formula, space group, case, theory, remark, highest Γ-point phonon frequency [cm-1]
BaPdSiGe2, I4mm, "+3% biaxial strain in the (100) plane, other dimensions held", HSE, without LO-TO splitting, 240